{"compound": "Mg₂GeSiSb₄", "space_group": "I-4", "method": "PBEsol", "bulk modulus [GPa]": 45}
{"compound": "K4ZnSb2", "space_group": "R-3m", "method": "r²SCAN", "mean electron effective mass [electron masses]": 0.25}
{"compound": "ZrRuCoAl", "space_group": "F-43m", "method": "PBEsol", "lowest optical phonon at the zone centre (negative if imaginary) [cm⁻¹]": 217.8}
{"compound": "ScAlN2", "space_group": "R3m", "method": "PBEsol", "remark": "doubtful", "mean electron effective mass [electron masses]": 1.70}
{"compound": "Co10TiAl", "space_group": "Imm2", "method": "PBEsol", "energy of mixing from Co5Al and Co5Ti in the P-62m structure [meV/atom]": 5.757, "Poisson's ratio (Hill average)": 0.316, "longitudinal speed of sound in a polycrystal [km/s]": 6.340, "transverse speed of sound in a polycrystal [km/s]": 3.288, "elastic Debye temperature [K]": 495.6}
{"compound": "Pd2B", "space_group": "Pnnm", "system": "-3.6% biaxial strain in the (100) plane", "method": "PBEsol", "remark": "without LO-TO splitting", "highest zone-center phonon frequency [cm⁻¹]": 632}
{"compound": "BaPtGa", "space_group": "P6₃/mmc", "method": "r²SCAN", "density [g/cm³]": 8.318, "mean distance to the nearest neighbour [Å]": 2.849, "lattice constant a [Å]": 4.369, "lattice constant c [Å]": 9.711, "mean distance from the Ba site to its 12 nearest neighbours [Å]": 3.501}
{"compound": "Ca2In4SO7", "space_group": "R3m", "method": "LDA", "theoretical band gap [eV]": 1.27}
{"compound": "MgNiO2", "space_group": "Pmmm", "system": "-4.5% uniaxial strain along [001]", "method": "r²SCAN+SOC", "largest spin moment on one atom [μB]": 1.532, "largest orbital moment on one atom, in size [μB]": 0.075}
{"compound": "Rb₂LiAlF₆", "space_group": "P-3m1", "system": "under biaxial strain of -3% in the (11-20) plane", "method": "HSE06", "lattice constant a [Å]": 5.846, "lattice constant c [Å]": 4.805, "density [g/cm³]": 3.643, "mean distance to the nearest neighbour [Å]": 2.045, "shortest distance from Rb to its first shell of neighbours [Å]": 2.928, "longest distance from Rb to its first shell of neighbours [Å]": 3.680}
{"compound": "Ga₂B₂As₃Sb", "space_group": "R3m", "method": "r²SCAN", "bulk modulus [GPa]": 89}
{"compound": "VN₂F₄", "space_group": "P-1", "method": "vdW-DF2", "theoretical band gap [eV]": 1.05}